Simulation summary

* fcc Ni, NM calculation: GGA-PBE relative energy E_rel (FM-initialized state taken as zero) 56.72 meV per Ni atom